First-principles data

According to optB88-vdW//r²SCAN+rVV10, the reaction nPrCOOH → C4H7O2* + H* (by C-H scission; nPrCOOH = butanoic acid) on clean (110) surface of tungsten (1.13 nm² cell) (remark: not checked against measurements) has a reaction energy to the adsorbed products relative to the separated reactants (annealed surface) of -1.94 eV.